Q: What does r²SCAN give for cubic Mn₂Co₂₁B₆ [Fm-3m, No. 225]?
A: The volumetric swelling on hydrogen uptake is 4.0 %, the mean binding energy of hydrogen atoms in the host's interstices is -0.16 eV, the number of H atoms inserted per formula unit is 6, the ΔE vs. competing phases (H-filled host) is 64 meV per atom and the volume increase per H atom is 1.9 Å3.